DFT-PBEsol gives lithium orthotantalate [C2/m, no. 12] (+1% biaxial strain parallel to (001)) a wavenumber of the lowest-lying optical phonon at the Brillouin zone centre (negative if imaginary) of 89.28 1/cm, an orientationally averaged electronic relative permittivity εr,∞ of 3.997 and a polarization-averaged long-wavelength refractive index of 1.999.

DFT-PBEsol predicts that Au3 V1 [P4/nmm, no. 129] has a wavenumber of the lowest-lying optical phonon at the Brillouin zone centre (negative if imaginary) of 50.35 1/cm.

PET-OMat-S (machine-learned potential) predicts that In3GaAs3Sb [R3m] has a wavenumber of the lowest-lying optical phonon at the Brillouin zone centre (negative if imaginary) of 33.62 1/cm, an average lattice thermal conductivity at 300 K of 14.63 W/mK, a lattice thermal conductivity κ⊥ (normal to c) at 300 K of 15.45 W/mK, a κL along the c axis at 300 K of 12.98 W/mK and a mean phonon thermal conductivity κph at 300 K, excluding phonon-isotope scattering of 14.69 W/mK.

DFT-PBEsol predicts that PbCdSn2Sb4 [I-4] (+1.6% biaxial strain in the (001) plane, other dimensions held) has a wavenumber of the lowest-lying optical phonon at the Brillouin zone centre (negative if imaginary) of 24.29 1/cm.

PET-OMAD-S (machine-learned potential) gives C4 V3 W1 [Amm2, no. 38] a wavenumber of the lowest-lying optical phonon at the Brillouin zone centre (negative if imaginary) of 97.02 1/cm.

DFT-HSE06 predicts that Al2 Mg6 N1 [Fm-3m, no. 225] has a wavenumber of the lowest-lying optical phonon at the Brillouin zone centre (negative if imaginary) of 114.1 1/cm.

DFT-r2SCAN gives BeAg2GeTe3Se [P1] (-1.5% biaxial strain in the (001) plane) a wavenumber of the lowest-lying optical phonon at the Brillouin zone centre (negative if imaginary) of 28.64 1/cm.

DFT-PBEsol predicts that ScLa2Zn3 [P4/mmm] has a wavenumber of the lowest-lying optical phonon at the Brillouin zone centre (negative if imaginary) of 65.71 1/cm.

MEAM (force field) gives Cu1 Pt4 [I4/m, no. 87] a wavenumber of the lowest-lying optical phonon at the Brillouin zone centre (negative if imaginary) of 101.0 1/cm.

PET-OMat-S (machine-learned potential) predicts that Ta2W2Ir [I4/mmm] has a wavenumber of the lowest-lying optical phonon at the Brillouin zone centre (negative if imaginary) of 92.96 1/cm.

r2SCAN+D3(BJ) gives At1 H4 N1 [Imm2, no. 44] (+2% biaxial strain parallel to (001)) a wavenumber of the lowest-lying optical phonon at the Brillouin zone centre (negative if imaginary) of -105.7 1/cm, an orientationally averaged electronic relative permittivity εr,∞ of 3.119 and a polarization-averaged long-wavelength refractive index of 1.766.

DFT-PBEsol gives Cu1 Ni6 Ta1 [P-6m2, no. 187] a wavenumber of the lowest-lying optical phonon at the Brillouin zone centre (negative if imaginary) of 102.4 1/cm, a 300 K lattice-scattering resistivity in the basal plane of 25.09 micro-ohm cm, an e-ph resistivity at 300 K (I ∥ c) of 25.60 micro-ohm cm, a λe-ph of 0.113 and a mean free path of electrons at 300 K of 10.32 nm.

PET-OMat-S (machine-learned potential) predicts that As1 Ga2 N1 [P-4m2, no. 115] (+4.5% [110]/[001] shear strain) has a wavenumber of the lowest-lying optical phonon at the Brillouin zone centre (negative if imaginary) of 66.02 1/cm.

DFT-r2SCAN predicts that Hf1 In2 Zn1 [P4/mmm, no. 123] has a wavenumber of the lowest-lying optical phonon at the Brillouin zone centre (negative if imaginary) of 104.8 1/cm.

EAM (force field) predicts that Pt1 Ta4 [Fmmm, no. 69] (remark: doubtful: it relaxed to a cell whose proportions differ from the given one's by over 8%) has a wavenumber of the lowest-lying optical phonon at the Brillouin zone centre (negative if imaginary) of 34.54 1/cm.

DFT-r2SCAN gives RbTlSb2S4 [C2] a wavenumber of the lowest-lying optical phonon at the Brillouin zone centre (negative if imaginary) of 20.17 1/cm.